Relaxed structures from a DFT study of SiH3 adsorbed on Co/Si-terminated CoSi(100) precovered with 4.3 PF3 per nm²

They can include metastable forms and reference structures, such as a clean host or a free molecule. Learned potentials proposed many of the starting structures, and made any amorphous part.

A slab (Co48F15H3P5Si49), relaxed in rev-vdW-DF2 with the first 48 atoms held:
120
Lattice="12.4992 0 0 -3.1248 9.3744 0 0 0 25" pbc="T T F"
Co 0 2.219 6
Co 6.25 2.219 6
Co 3.125 5.344 6
Co 9.374 5.344 6
Co 0 8.469 6
Co 6.25 8.469 6
Si 0.983 0 6.055
Si 7.232 0 6.055
Si 4.107 3.125 6.055
Si 10.357 3.125 6.055
Si 0.983 6.25 6.055
Si 7.232 6.25 6.055
Si 4.687 0.58 6.874
Si 10.937 0.58 6.874
Co 2.468 1.562 6.929
Co 8.718 1.562 6.929
Si 1.562 3.704 6.874
Si 7.812 3.704 6.874
Co -0.657 4.687 6.929
Co 5.593 4.687 6.929
Si -1.562 6.829 6.874
Si 4.687 6.829 6.874
Co 2.468 7.812 6.929
Co 8.718 7.812 6.929
Co 4.687 2.468 8.21
Co 10.937 2.468 8.21
Co 1.562 5.593 8.21
Co 7.812 5.593 8.21
Co -1.562 8.718 8.21
Co 4.687 8.718 8.21
Si 0.58 1.562 8.264
Si 6.829 1.562 8.264
Si 3.704 4.687 8.264
Si 9.954 4.687 8.264
Si 0.58 7.812 8.264
Si 6.829 7.812 8.264
Co 5.344 0 9.139
Co 11.594 0 9.139
Si 3.125 0.983 9.084
Si 9.374 0.983 9.084
Co 2.219 3.125 9.139
Co 8.469 3.125 9.139
Si 0 4.107 9.084
Si 6.25 4.107 9.084
Co -0.906 6.25 9.139
Co 5.344 6.25 9.139
Si 3.125 7.232 9.084
Si 9.374 7.232 9.084
Co 0.021 2.22 10.42
Co 6.259 2.221 10.416
Co 3.14 5.34 10.417
Co 9.384 5.351 10.421
Co 0.011 8.486 10.421
Co 6.271 8.47 10.418
Si 0.989 0.015 10.506
Si 7.238 0.002 10.485
Si 4.101 3.114 10.505
Si 10.366 3.13 10.485
Si 0.986 6.261 10.476
Si 7.236 6.258 10.493
Si 4.697 0.558 11.315
Si 10.96 0.562 11.3
Co 8.709 1.566 11.326
Si 1.567 3.69 11.304
Si 7.83 3.694 11.285
Co -0.673 4.702 11.334
Co 5.591 4.677 11.339
Si -1.55 6.827 11.293
Si 4.715 6.801 11.293
Co 2.471 7.813 11.323
Co 2.468 1.545 11.416
Co 8.708 7.816 11.353
Co 4.711 2.418 12.604
Co 10.976 2.437 12.584
Co 1.595 5.611 12.569
Co 7.844 5.563 12.604
Co -1.524 8.684 12.604
Co 4.75 8.671 12.584
Si 3.704 4.619 12.847
Si 0.59 1.5 12.904
Si 6.853 1.491 12.86
Si 9.973 4.624 12.863
Si 6.842 7.714 12.912
Si 0.596 7.77 12.878
Si 9.437 0.89 13.396
Si 6.336 3.959 13.403
Si 0.056 4.051 13.429
Si 3.207 7.114 13.399
Si 9.457 7.128 13.427
Co 8.496 3 13.54
Co 2.148 3.122 13.507
Co 2.313 9.217 13.528
Si 3.24 0.841 13.61
Co -0.896 6.144 13.56
Co 5.337 6.059 13.578
Co 8.451 9.225 13.59
H 2.186 3.556 15.026
Si 2.569 1.99 15.514
P 5.788 0.02 15.552
P 8.829 3.248 15.566
P 5.204 5.803 15.63
P -0.634 6.42 15.592
P 8.227 9.162 15.647
F 10.329 3.184 16.064
F 4.051 8.906 16.131
F 5.816 1.466 16.183
F 5.447 4.357 16.248
F 8.427 4.624 16.232
F 0.762 6.061 16.241
F -0.779 7.888 16.16
F 6.745 9.139 16.206
H 1.419 1.509 16.305
F 3.807 6.052 16.34
H 3.671 2.379 16.429
F 8.784 7.939 16.484
F 11.856 0.934 16.607
F 1.748 8.72 16.644
F 8.236 2.303 16.675
F -1.543 5.719 16.67
F 6.111 6.586 16.65

A slab (Co48F15H3P5Si49), relaxed in rev-vdW-DF2 with the first 48 atoms held:
120
Lattice="12.4992 0 0 -3.1248 9.3744 0 0 0 25" pbc="T T F"
Co 0 2.219 6
Co 6.25 2.219 6
Co 3.125 5.344 6
Co 9.374 5.344 6
Co 0 8.469 6
Co 6.25 8.469 6
Si 0.983 0 6.055
Si 7.232 0 6.055
Si 4.107 3.125 6.055
Si 10.357 3.125 6.055
Si 0.983 6.25 6.055
Si 7.232 6.25 6.055
Si 4.687 0.58 6.874
Si 10.937 0.58 6.874
Co 2.468 1.562 6.929
Co 8.718 1.562 6.929
Si 1.562 3.704 6.874
Si 7.812 3.704 6.874
Co -0.657 4.687 6.929
Co 5.593 4.687 6.929
Si -1.562 6.829 6.874
Si 4.687 6.829 6.874
Co 2.468 7.812 6.929
Co 8.718 7.812 6.929
Co 4.687 2.468 8.21
Co 10.937 2.468 8.21
Co 1.562 5.593 8.21
Co 7.812 5.593 8.21
Co -1.562 8.718 8.21
Co 4.687 8.718 8.21
Si 0.58 1.562 8.264
Si 6.829 1.562 8.264
Si 3.704 4.687 8.264
Si 9.954 4.687 8.264
Si 0.58 7.812 8.264
Si 6.829 7.812 8.264
Co 5.344 0 9.139
Co 11.594 0 9.139
Si 3.125 0.983 9.084
Si 9.374 0.983 9.084
Co 2.219 3.125 9.139
Co 8.469 3.125 9.139
Si 0 4.107 9.084
Si 6.25 4.107 9.084
Co -0.906 6.25 9.139
Co 5.344 6.25 9.139
Si 3.125 7.232 9.084
Si 9.374 7.232 9.084
Co 0.024 2.219 10.418
Co 6.266 2.227 10.42
Co 3.119 5.343 10.445
Co 9.382 5.342 10.418
Co 0.016 8.467 10.424
Co 6.262 8.465 10.412
Si 0.986 0.013 10.479
Si 7.242 0.003 10.489
Si 4.108 3.142 10.493
Si 10.365 3.122 10.479
Si 0.989 6.239 10.519
Si 7.231 6.254 10.486
Si 10.949 0.547 11.295
Si 4.713 0.587 11.277
Co 2.464 1.575 11.334
Co 8.716 1.564 11.345
Si 1.588 3.711 11.321
Si 7.831 3.694 11.292
Co -0.637 4.673 11.317
Si -1.545 6.812 11.282
Si 4.7 6.811 11.306
Co 8.708 7.806 11.332
Co 5.582 4.691 11.352
Co 2.465 7.813 11.355
Co 10.97 2.413 12.576
Co 4.734 2.461 12.593
Co 7.845 5.571 12.59
Co -1.534 8.713 12.578
Co 4.741 8.688 12.594
Si 6.865 1.524 12.85
Si 9.974 4.625 12.82
Co 1.625 5.588 12.786
Si 0.577 7.824 12.781
Si 0.586 1.471 12.878
Si 3.736 4.603 12.933
Si 6.843 7.735 12.893
Si 3.218 0.881 13.398
Si 9.45 0.883 13.448
Si 0.03 3.943 13.381
Si 6.349 4.008 13.44
Si 9.47 7.109 13.39
Co -0.899 6.139 13.477
Si 3.196 7.182 13.454
Co 2.248 9.322 13.54
Co 2.211 2.958 13.581
Co 8.518 3.022 13.561
Co 5.351 6.11 13.579
Co 8.481 9.21 13.563
Si 0.768 6.076 14.981
H -0.971 6.288 15.033
P 5.783 0.354 15.539
P 8.944 3.387 15.562
P 5.297 6.243 15.639
P 8.734 9.065 15.611
P 2.317 2.804 15.65
H 1.134 7.338 15.668
F 5.699 1.867 16.005
F 10.449 3.28 16.039
H 0.91 5.029 16.02
F 7.246 0.06 16.065
F 8.666 4.837 16.128
F 0.758 0.093 16.227
F 2.98 1.527 16.318
F 8.66 7.654 16.327
F 3.896 6.457 16.36
F 6.043 7.425 16.37
F 0.998 2.787 16.523
F 3.131 3.865 16.493
F 10.934 0.483 16.615
F 5.815 5.067 16.556
F 8.301 2.575 16.746
F 1.893 9.116 16.775

A slab (Co48F15H3P5Si49), relaxed in rev-vdW-DF2 with the first 48 atoms held:
120
Lattice="12.4992 0 0 -3.1248 9.3744 0 0 0 25" pbc="T T F"
Co 0 2.219 6
Co 6.25 2.219 6
Co 3.125 5.344 6
Co 9.374 5.344 6
Co 0 8.469 6
Co 6.25 8.469 6
Si 0.983 0 6.055
Si 7.232 0 6.055
Si 4.107 3.125 6.055
Si 10.357 3.125 6.055
Si 0.983 6.25 6.055
Si 7.232 6.25 6.055
Si 4.687 0.58 6.874
Si 10.937 0.58 6.874
Co 2.468 1.562 6.929
Co 8.718 1.562 6.929
Si 1.562 3.704 6.874
Si 7.812 3.704 6.874
Co -0.657 4.687 6.929
Co 5.593 4.687 6.929
Si -1.562 6.829 6.874
Si 4.687 6.829 6.874
Co 2.468 7.812 6.929
Co 8.718 7.812 6.929
Co 4.687 2.468 8.21
Co 10.937 2.468 8.21
Co 1.562 5.593 8.21
Co 7.812 5.593 8.21
Co -1.562 8.718 8.21
Co 4.687 8.718 8.21
Si 0.58 1.562 8.264
Si 6.829 1.562 8.264
Si 3.704 4.687 8.264
Si 9.954 4.687 8.264
Si 0.58 7.812 8.264
Si 6.829 7.812 8.264
Co 5.344 0 9.139
Co 11.594 0 9.139
Si 3.125 0.983 9.084
Si 9.374 0.983 9.084
Co 2.219 3.125 9.139
Co 8.469 3.125 9.139
Si 0 4.107 9.084
Si 6.25 4.107 9.084
Co -0.906 6.25 9.139
Co 5.344 6.25 9.139
Si 3.125 7.232 9.084
Si 9.374 7.232 9.084
Co 0.021 2.22 10.42
Co 6.259 2.221 10.416
Co 3.14 5.34 10.417
Co 9.384 5.351 10.421
Co 0.011 8.486 10.421
Co 6.271 8.47 10.418
Si 0.989 0.015 10.505
Si 7.238 0.002 10.485
Si 4.101 3.114 10.504
Si 10.366 3.131 10.485
Si 0.986 6.261 10.476
Si 7.236 6.258 10.493
Si 4.697 0.558 11.315
Si 10.96 0.562 11.3
Co 8.709 1.566 11.326
Si 1.567 3.691 11.304
Si 7.831 3.695 11.285
Co -0.673 4.702 11.334
Co 5.592 4.677 11.339
Si -1.549 6.828 11.293
Si 4.715 6.802 11.293
Co 2.471 7.813 11.323
Co 2.469 1.546 11.416
Co 8.708 7.816 11.353
Co 4.711 2.418 12.604
Co 10.976 2.438 12.584
Co 1.595 5.612 12.568
Co 7.844 5.564 12.603
Co -1.524 8.685 12.604
Co 4.75 8.672 12.584
Si 3.705 4.62 12.847
Si 0.59 1.5 12.903
Si 6.854 1.491 12.859
Si 9.973 4.625 12.863
Si 6.842 7.714 12.912
Si 0.596 7.771 12.877
Si 9.438 0.89 13.396
Si 6.336 3.959 13.403
Si 0.057 4.052 13.429
Si 3.207 7.114 13.4
Si 9.457 7.128 13.427
Co 8.497 3.001 13.54
Co 2.148 3.123 13.507
Co 2.313 9.217 13.527
Si 3.239 0.842 13.61
Co -0.895 6.145 13.56
Co 5.338 6.06 13.578
Co 8.451 9.225 13.589
H 2.185 3.557 15.026
Si 2.573 1.993 15.515
P 5.788 0.026 15.551
P 8.833 3.251 15.565
P 5.204 5.806 15.63
P -0.632 6.424 15.591
P 8.228 9.164 15.646
F 10.334 3.188 16.06
F 4.047 8.907 16.133
F 5.825 1.474 16.175
F 5.452 4.361 16.25
F 8.432 4.628 16.23
F 0.767 6.072 16.237
F -0.781 7.893 16.158
F 6.746 9.145 16.206
H 1.426 1.514 16.312
F 3.807 6.051 16.339
H 3.679 2.383 16.423
F 8.782 7.94 16.484
F 11.86 0.935 16.605
F 6.109 6.593 16.649
F 1.743 8.737 16.646
F 8.243 2.307 16.677
F -1.535 5.721 16.672

A slab (Co48F15H3P5Si49), relaxed in rev-vdW-DF2 with the first 48 atoms held:
120
Lattice="12.4992 0 0 -3.1248 9.3744 0 0 0 25" pbc="T T F"
Co 0 2.219 6
Co 6.25 2.219 6
Co 3.125 5.344 6
Co 9.374 5.344 6
Co 0 8.469 6
Co 6.25 8.469 6
Si 0.983 0 6.055
Si 7.232 0 6.055
Si 4.107 3.125 6.055
Si 10.357 3.125 6.055
Si 0.983 6.25 6.055
Si 7.232 6.25 6.055
Si 4.687 0.58 6.874
Si 10.937 0.58 6.874
Co 2.468 1.562 6.929
Co 8.718 1.562 6.929
Si 1.562 3.704 6.874
Si 7.812 3.704 6.874
Co -0.657 4.687 6.929
Co 5.593 4.687 6.929
Si -1.562 6.829 6.874
Si 4.687 6.829 6.874
Co 2.468 7.812 6.929
Co 8.718 7.812 6.929
Co 4.687 2.468 8.21
Co 10.937 2.468 8.21
Co 1.562 5.593 8.21
Co 7.812 5.593 8.21
Co -1.562 8.718 8.21
Co 4.687 8.718 8.21
Si 0.58 1.562 8.264
Si 6.829 1.562 8.264
Si 3.704 4.687 8.264
Si 9.954 4.687 8.264
Si 0.58 7.812 8.264
Si 6.829 7.812 8.264
Co 5.344 0 9.139
Co 11.594 0 9.139
Si 3.125 0.983 9.084
Si 9.374 0.983 9.084
Co 2.219 3.125 9.139
Co 8.469 3.125 9.139
Si 0 4.107 9.084
Si 6.25 4.107 9.084
Co -0.906 6.25 9.139
Co 5.344 6.25 9.139
Si 3.125 7.232 9.084
Si 9.374 7.232 9.084
Co 0.021 2.215 10.419
Co 6.265 2.224 10.42
Co 3.119 5.343 10.445
Co 9.384 5.345 10.415
Co 0.014 8.468 10.428
Co 6.263 8.465 10.414
Si 0.985 0.01 10.483
Si 7.241 0 10.49
Si 4.107 3.141 10.491
Si 10.365 3.122 10.479
Si 0.991 6.24 10.521
Si 7.232 6.257 10.484
Si 10.951 0.549 11.297
Si 4.715 0.586 11.279
Co 2.463 1.572 11.334
Co 8.716 1.566 11.337
Si 1.585 3.709 11.321
Si 7.833 3.696 11.285
Co -0.639 4.673 11.309
Co 5.584 4.691 11.344
Si -1.546 6.811 11.286
Si 4.697 6.809 11.309
Co 8.71 7.806 11.338
Co 2.47 7.812 11.366
Co 10.965 2.415 12.587
Co 4.727 2.466 12.591
Co 7.856 5.572 12.583
Co -1.539 8.712 12.59
Co 4.74 8.688 12.597
Si 6.863 1.521 12.848
Si 9.977 4.625 12.826
Co 1.635 5.591 12.777
Si 0.579 7.825 12.773
Si 0.579 1.461 12.882
Si 3.732 4.601 12.936
Si 6.842 7.734 12.883
Si 3.221 0.88 13.396
Si 9.437 0.885 13.428
Si 0.026 3.951 13.37
Si 6.351 4.003 13.413
Si 9.478 7.108 13.403
Co -0.883 6.13 13.476
Si 3.212 7.18 13.487
Co 2.249 9.323 13.546
Co 2.191 2.948 13.582
Co 8.503 3.024 13.554
Co 5.364 6.103 13.566
Co 8.465 9.202 13.583
Si 0.802 6.127 14.968
H -0.946 6.243 15.037
P 5.711 0.422 15.546
P 2.042 2.667 15.635
P 8.833 3.315 15.584
P 5.486 6.032 15.623
H 1.079 7.426 15.621
P 8.397 8.992 15.647
F 5.307 1.883 16.003
H 1.073 5.126 16.025
F 7.202 0.44 16.074
F 9.421 4.705 16.059
F 2.3 1.206 16.219
F 0.629 2.898 16.309
F 6.9 6.131 16.319
F 9.118 7.75 16.325
F 6.967 8.809 16.304
F 9.867 2.404 16.358
F 5.012 4.738 16.386
F 4.709 7.077 16.519
F 7.657 3.236 16.631
F 12.047 0.685 16.67
F 2.887 3.436 16.715
F 1.962 9.053 16.793

A slab (Co48F15H3P5Si49), relaxed in rev-vdW-DF2 with the first 48 atoms held:
120
Lattice="12.4992 0 0 -3.1248 9.3744 0 0 0 25" pbc="T T F"
Co 0 2.219 6
Co 6.25 2.219 6
Co 3.125 5.344 6
Co 9.374 5.344 6
Co 0 8.469 6
Co 6.25 8.469 6
Si 0.983 0 6.055
Si 7.232 0 6.055
Si 4.107 3.125 6.055
Si 10.357 3.125 6.055
Si 0.983 6.25 6.055
Si 7.232 6.25 6.055
Si 4.687 0.58 6.874
Si 10.937 0.58 6.874
Co 2.468 1.562 6.929
Co 8.718 1.562 6.929
Si 1.562 3.704 6.874
Si 7.812 3.704 6.874
Co -0.657 4.687 6.929
Co 5.593 4.687 6.929
Si -1.562 6.829 6.874
Si 4.687 6.829 6.874
Co 2.468 7.812 6.929
Co 8.718 7.812 6.929
Co 4.687 2.468 8.21
Co 10.937 2.468 8.21
Co 1.562 5.593 8.21
Co 7.812 5.593 8.21
Co -1.562 8.718 8.21
Co 4.687 8.718 8.21
Si 0.58 1.562 8.264
Si 6.829 1.562 8.264
Si 3.704 4.687 8.264
Si 9.954 4.687 8.264
Si 0.58 7.812 8.264
Si 6.829 7.812 8.264
Co 5.344 0 9.139
Co 11.594 0 9.139
Si 3.125 0.983 9.084
Si 9.374 0.983 9.084
Co 2.219 3.125 9.139
Co 8.469 3.125 9.139
Si 0 4.107 9.084
Si 6.25 4.107 9.084
Co -0.906 6.25 9.139
Co 5.344 6.25 9.139
Si 3.125 7.232 9.084
Si 9.374 7.232 9.084
Co 0.023 2.225 10.423
Co 6.269 2.218 10.415
Co 9.387 5.339 10.413
Co 0.021 8.466 10.421
Co 6.259 8.468 10.418
Si 0.992 0.015 10.475
Si 7.235 0.005 10.493
Si 4.114 3.131 10.492
Si 10.361 3.129 10.48
Co 3.115 5.344 10.45
Si 0.982 6.24 10.523
Si 7.237 6.252 10.482
Si 4.717 0.567 11.291
Si 10.951 0.566 11.284
Co 2.47 1.579 11.332
Co 8.71 1.562 11.345
Si 1.592 3.721 11.315
Si 7.827 3.684 11.295
Co -0.642 4.68 11.325
Co 5.584 4.691 11.34
Si -1.561 6.817 11.28
Si 4.702 6.818 11.297
Co 8.707 7.819 11.328
Co 2.462 7.794 11.371
Co 4.748 2.435 12.591
Co 10.959 2.429 12.581
Co 7.854 5.561 12.579
Co -1.531 8.716 12.57
Co 4.728 8.693 12.599
Si 9.96 4.623 12.849
Co 1.588 5.578 12.808
Si 0.569 7.808 12.809
Si 6.854 7.756 12.843
Si 0.607 1.492 12.851
Si 6.853 1.492 12.906
Si 3.746 4.625 12.881
Si 3.198 0.891 13.413
Si 9.455 0.871 13.43
Si 0.028 3.92 13.373
Si 6.333 4.011 13.428
Si 9.436 7.147 13.417
Co -0.945 6.17 13.465
Si 3.227 7.132 13.465
Co 2.262 3.007 13.569
Co 8.489 2.993 13.566
Co 5.393 6.139 13.558
Co 2.228 9.246 13.569
Co 8.497 9.266 13.554
Si 0.584 5.857 15.041
H -1.062 6.386 15.012
P 5.847 6.48 15.549
P 12.027 0.196 15.562
P 8.7 3.138 15.623
P 2.8 3.183 15.571
P 2.37 9.319 15.635
H 0.426 4.677 15.949
H 1.135 6.94 15.893
F 4.289 2.817 15.969
F 7.355 6.3 16.001
F -0.534 1.683 16.104
F 5.649 7.945 16.105
F -2.15 9.207 16.093
F 9.776 4.137 16.216
F 6.335 1.103 16.305
F 2.831 4.619 16.254
F 4.179 0.096 16.505
F 9.115 1.872 16.478
F 7.485 3.593 16.523
F 3.018 8.148 16.487
F 2.081 2.421 16.746
F 8.095 8.904 16.736
F 5.194 5.708 16.755
